First-principles data

According to HSE06 hybrid DFT, a Ti_{Hf}-Ga_{Hf} pair in ordered Hf0.5Zr0.5O2 [Pc] (polar orthorhombic phase, Hf and Zr in alternate (001) planes, charge 0, spin 1/2, about C1 symmetry, nucleus: Ti with 7 O at 1.85 to 2.38 Å, part of the defect, 1.85 Å from the atom with the most spin) (remark: transition-metal guests' couplings missed their lab check; a lower, rearranged state exists; much of the isotropic part may be the PAW potential's error; the orbital term is left out, and may be large) has a principal ⁴⁷Ti hyperfine value (smallest in size) of 3.62 MHz, a principal ⁴⁷Ti hyperfine value (middle in size) of 3.76 MHz, a principal ⁴⁷Ti hyperfine value (largest in size) of 4.43 MHz and a core-polarization part of the isotropic ⁴⁷Ti hyperfine coupling of -1.96 MHz. According to HSE06 hybrid DFT, a Ti_{Hf}-Si_{Hf} pair in monoclinic HfO2 (charge -1, spin 1/2, about C1 symmetry, nucleus: Ti with 7 O at 2.01 to 2.33 Å and 1 Si at 2.83 Å, part of the defect and with the most spin) (remark: transition-metal guests' couplings missed their lab check; much of the isotropic part may be the PAW potential's error; the orbital term is left out, and may be large) has a principal ⁴⁷Ti hyperfine value (smallest in size) of 15.5 MHz, a principal ⁴⁷Ti hyperfine value (middle in size) of 42.2 MHz, a principal ⁴⁷Ti hyperfine value (largest in size) of 78.1 MHz and a core-polarization part of the isotropic ⁴⁷Ti hyperfine coupling of 61.3 MHz. According to HSE06 hybrid DFT, a H_{i}-Al_{Ti} pair in anatase TiO2 [I41/amd] (charge +1, spin 1/2, about Cs symmetry, nucleus: Ti with 6 O at 1.87 to 2.35 Å, 2.35 Å from the atom with the most spin) (remark: a lower, rearranged state exists) has a principal ⁴⁷Ti hyperfine value (smallest in size) of 1.31 MHz, a principal ⁴⁷Ti hyperfine value (middle in size) of 1.36 MHz, a principal ⁴⁷Ti hyperfine value (largest in size) of 1.40 MHz and a core-polarization part of the isotropic ⁴⁷Ti hyperfine coupling of -0.39 MHz. At the HSE06 hybrid DFT level, a Ti_{Al}-S_{N} pair in wurtzite AlN (charge +1, spin 1/2, about Cs symmetry, nucleus: Ti with 4 N at 1.91 to 2.38 Å and 1 S at 2.36 Å, part of the defect and with the most spin) (remark: transition-metal guests' couplings missed their lab check; much of the isotropic part may be the PAW potential's error; the orbital term is left out, and may be large) shows a principal ⁴⁷Ti hyperfine value (smallest in size) of 23.6 MHz, a principal ⁴⁷Ti hyperfine value (middle in size) of 24.1 MHz, a principal ⁴⁷Ti hyperfine value (largest in size) of 67.7 MHz and a core-polarization part of the isotropic ⁴⁷Ti hyperfine coupling of 51.0 MHz. At the HSE06 hybrid DFT level, a Ti_{Mg}-Ga_{Mg} pair in MgO [Fm-3m] (charge 0, spin 1/2, about C2v symmetry, nucleus: Ti with 6 O at 2.05 to 2.34 Å, part of the defect and with the most spin) (remark: transition-metal guests' couplings missed their lab check; this charge is never the stable one; much of the isotropic part may be the PAW potential's error; the orbital term is left out, and may be large) shows a principal ⁴⁷Ti hyperfine value (smallest in size) of 17.1 MHz, a principal ⁴⁷Ti hyperfine value (middle in size) of 23.1 MHz, a principal ⁴⁷Ti hyperfine value (largest in size) of 66.0 MHz and a core-polarization part of the isotropic ⁴⁷Ti hyperfine coupling of 62.2 MHz. At the HSE06 hybrid DFT level, a Ti_{Ga}-F_{O} pair in β-Ga2O3 [C2/m] (charge +1, spin 1/2, on the O site with 3 Ga at a mean 1.91 Å and the Ga site with 6 O at a mean 2.00 Å, about C1 symmetry, nucleus: Ti with 5 O at 1.95 to 2.14 Å and 1 F at 2.14 Å, part of the defect and with the most spin) (remark: transition-metal guests' couplings missed their lab check; much of the isotropic part may be the PAW potential's error; the orbital term is left out, and may be large) shows a principal ⁴⁷Ti hyperfine value (smallest in size) of 24.7 MHz, a principal ⁴⁷Ti hyperfine value (middle in size) of 30.7 MHz, a principal ⁴⁷Ti hyperfine value (largest in size) of 81.2 MHz and a core-polarization part of the isotropic ⁴⁷Ti hyperfine coupling of 61.6 MHz.